amorphous Al2O3 with 7.2×10¹⁴ OH/cm², reaction [C5H9O2]* + MoO2Cl2 → Cl* + [C5H9O2]MoO2Cl* at a full inhibitor layer of pivalic acid (bound by tBuCOOH + OH* → C5H9O2* + H2O; 3.6 per nm²), 1.11 nm² supercell by optB88-vdW//r²SCAN+rVV10 (remark: not checked against measurements; a higher saddle may lie on the way; an unconfirmed saddle; one patch of a glass that a learned potential made; the slab has a lower form) -> energy of the transition state with respect to the separated reactants 1.85 eV, activation barrier relative to the adsorbed state 2.27 eV
amorphous SiO2 with 4.1×10¹⁴ OH/cm², reaction [C4H10O3P]* + Ru(tmm)(CO)3 → [C4H10O3P]Ru(tmm)(CO)2* + CO (Ru(tmm)(CO)3 = tricarbonyl(trimethylenemethane)ruthenium) at a full inhibitor layer of butylphosphonic acid (bound by BuPO3H2 + OH* → PC4H10O3* + H2O; 3.4 per nm²), 1.45 nm² supercell by HSE06-D3(BJ)//r²SCAN+rVV10 (remark: not checked against measurements; an unconfirmed saddle; one patch of a glass that a learned potential made; the slab has a lower form) -> energy of the transition state with respect to the separated reactants 1.20 eV, activation barrier relative to the adsorbed state 1.96 eV
bare Ru(0001) surface, reaction [C2H5O]* + HfI4 → I* + [C2H5O]HfI3 at a full inhibitor layer of ethanol (bound by EtOH → C2H5O* + ½ H2; 5.7 per nm²), 1.57 nm² supercell by rev-vdW-DF2//r²SCAN+rVV10 (remark: not checked against measurements; a lower path may exist; from a constrained structure, not a true saddle; the top may be a constrained point on the way into the layer) -> energy of the transition state with respect to the separated reactants 0.66 eV
β-Si3N4(0001) surface terminated with 6.0 OH nm⁻² and 6.0 NH nm⁻², reaction O-H* + HfCl4 → O-HfCl3* + HCl at a full inhibitor layer of bis(dimethylamino)dimethylsilane (bound by SiMe2(NMe2)2 + H* → SiC4H12N* + C2H7N; 2.0 per nm²), less one molecule per cell,, 1.50 nm² supercell by rev-vdW-DF2//r²SCAN+rVV10 (remark: not checked against measurements; from a constrained structure, not a true saddle; the slab has a lower form) -> energy of the transition state with respect to the separated reactants -0.06 eV, activation barrier relative to the adsorbed state 1.38 eV, transition-state energy difference between the inhibited and uninhibited surfaces (inhibited − uninhibited, each at its best site) -0.36 eV
amorphous WO3 with 4.1 OH/nm² (model of the native oxide on W), reaction O-H* + Ru(EtCp)2 → O-Ru(EtCp)* + EtCpH (Ru(EtCp)2 = bis(ethylcyclopentadienyl)ruthenium) at a full inhibitor layer of butylphosphonic acid (bound by BuPO3H2 + OH* → PC4H10O3* + H2O; 1.4 per nm²), less one molecule per cell,, 1.46 nm² supercell by r²SCAN+rVV10 (remark: not checked against measurements; from a constrained structure, not a true saddle; one patch of a glass that a learned potential made) -> energy of the transition state with respect to the separated reactants -0.24 eV, activation barrier relative to the adsorbed state 1.13 eV, transition-state energy difference between the inhibited and uninhibited surfaces (inhibited − uninhibited, each at its best site) -0.11 eV
amorphous TiO2 with 4.1×10¹⁴ OH/cm², reaction O-[C5H13O2Si]* + MoO2Cl2 → O-MoOCl2(O[C5H13O2Si])* at a full inhibitor layer of trimethoxy(propyl)silane (bound by Si(nPr)(OMe)3 + H* → SiC5H13O2* + CH4O; 2.0 per nm²), 1.46 nm² supercell by optB88-vdW//r²SCAN+rVV10 (remark: not checked against measurements; an unconfirmed saddle; one patch of a glass that a learned potential made) -> energy of the transition state with respect to the separated reactants 0.48 eV, activation barrier relative to the adsorbed state 1.91 eV
bare W(110) surface, reaction Ru(tmm)(CO)3 → C7H5O3Ru* + H* (by C-H scission; Ru(tmm)(CO)3 = tricarbonyl(trimethylenemethane)ruthenium) at a full inhibitor layer of butylphosphonic acid (bound by BuPO3H2 → PC4H10O3* + ½ H2; 5.4 per nm²), less one molecule per cell,, 1.48 nm² supercell by rev-vdW-DF2//r²SCAN+rVV10 (remark: not checked against measurements; an unconfirmed saddle; the reference layer relaxed to a lower form) -> energy of the transition state with respect to the separated reactants 1.82 eV, activation barrier relative to the adsorbed state 2.17 eV, transition-state energy difference between the inhibited and uninhibited surfaces (inhibited − uninhibited, each at its best site) 6.82 eV
amorphous SiBCN with 8% H (modelled as Si28B24N54C8H10), reaction Si-N + H2 → Si-H + H-N of one molecule with one Si-N bond, at one 1.74 Å bond picked as typical, with the attacked Si bonded to 4 N, and the leaving N to 1 B and 2 Si at angles of 116° and 121° to the bond by r²SCAN on r²SCAN+rVV10 geometries (remark: barely checked against measurements; the glass is a bond-switching model; other bonds change too; this glass's gap and easiest reactions may be those of defects; probably about 0.2 eV too low, to judge by coupled cluster on molecules; the attacked bond doesn't fully break) -> transition-state energy relative to the gas-phase molecule and pristine glass 2.33 eV, activation energy E_a from the lowest-energy pre-reaction state at the bond 1.78 eV
bare TiN(100), reaction Ru(EtCp)(dmpd) → Ru(EtCp)* + dmpd* (Ru(EtCp)(dmpd) = (2,4-dimethylpentadienyl)(ethylcyclopentadienyl)ruthenium) at a full inhibitor layer of acetic acid (bound by AcOH → C2H3O2* + ½ H2; 5.6 per nm²), 1.78 nm² cell by r²SCAN+rVV10 (remark: not checked against measurements; from a constrained structure, not a true saddle) -> energy of the transition state with respect to the separated reactants 6.57 eV, transition-state energy difference between the inhibited and uninhibited surfaces (inhibited − uninhibited, each at its best site) 6.49 eV
Ge(100)-(2×1), with one H on each dimer atom, reaction SiH4 → SiH3* + H*, 1.28 nm² cell by HSE06-D3(BJ)//r²SCAN+rVV10 with a ωB97M-V cluster correction (remark: r2SCAN+rVV10 missed its lab check on barriers) -> energy of the transition state with respect to the separated reactants 1.78 eV
fluorinated silicate glass (SiOF) containing 7 at.% F (Si36F8O68 cell), reaction Si-O + HCl → Si-Cl + H-O of one molecule with one Si-O bond, attack at the Si of one SiO3F1 unit, 1.6 Å bond taken as typical, leaving O shared by 2 Si with a bridging angle of 136° by r²SCAN on r²SCAN+rVV10 geometries (remark: barely checked against measurements; the glass is a bond-switching model; probably about 0.2 eV too low, to judge by coupled cluster on molecules; the highest of 2 saddles) -> transition-state energy relative to the gas-phase molecule and pristine glass 1.90 eV, activation energy E_a from the lowest-energy pre-reaction state at the bond 0.80 eV
amorphous SiOCN with 11% H (modelled as Si40O40N18C10H14), reaction Si-N + HF → Si-F + H-N of one molecule with one Si-N bond, at one 1.72 Å bond picked as typical, with the attacked Si bonded to 2 O and 2 N, and the leaving N to 3 Si at angles of 118° and 118° to the bond by r²SCAN on r²SCAN+rVV10 geometries (remark: barely checked against measurements; the glass is a bond-switching model; other bonds change too; probably about 0.2 eV too low, to judge by coupled cluster on molecules; the highest of 2 saddles; the attacked bond doesn't fully break) -> transition-state energy relative to the gas-phase molecule and pristine glass 1.52 eV, activation energy E_a from the lowest-energy pre-reaction state at the bond 1.68 eV
bare Cu(111) surface, reaction [C6H6N]* + Hf(OtBu)4 → OtBu* + [C6H6N]Hf(OtBu)3 (Hf(OtBu)4 = tetrakis(tert-butoxo)hafnium) at a full inhibitor layer of aniline (bound by aniline → C6H6N* + ½ H2; 5.4 per nm²), 1.48 nm² supercell by r²SCAN+rVV10 (remark: not checked against measurements; a surface atom is drawn up, over an unknown barrier; an inhibitor lifts off the surface, over an unknown barrier; an unconfirmed saddle) -> energy of the transition state with respect to the separated reactants 1.98 eV, activation barrier relative to the adsorbed state 2.70 eV
clean InN(0001)-2×2 with In adatoms, reaction H2(g) → H* + H* (dissociative adsorption; H goes to the In adatom and H to the In rest atom) at an adatom and the nearest rest atom (bare In and bare In), 1.30 nm² cell by rev-vdW-DF2//r²SCAN+rVV10 (remark: r2SCAN+rVV10 missed its lab check on barriers; its electronic state is in doubt; the path was followed in a higher electronic state) -> E_TS − E(separated reactants) 0.53 eV
otherwise H-covered 4H-SiC(0001) with bilayer steps, reaction SiH2(g) → SiH2* (addition to dangling bonds; the Si atom bridges the two sites) at two neighbouring atoms of a step's edge (bare C and bare C), 2.62 nm² cell by ωB97M-V//r²SCAN+rVV10 (remark: r2SCAN+rVV10 missed its lab check on barriers; a lower path may exist; a spin crossing wasn't calculated; a structure isn't fully relaxed) -> E_TS − E(separated reactants) -3.72 eV
Cu2O(100) with bridging OH at an areal density of 5.6/nm², standing in for copper's native oxide, reaction O-[C3H9Si]* + MoCl5 → O-MoCl4* + [C3H9Si]Cl at a full inhibitor layer of (dimethylamino)trimethylsilane (bound by SiMe3(NMe2) + H* → SiC3H9* + C2H7N; 2.8 per nm²), less one molecule per cell,, 1.43 nm² supercell by optB88-vdW//r²SCAN+rVV10 (remark: not checked against measurements; an unconfirmed saddle) -> energy of the transition state with respect to the separated reactants 0.21 eV, activation barrier relative to the adsorbed state 2.03 eV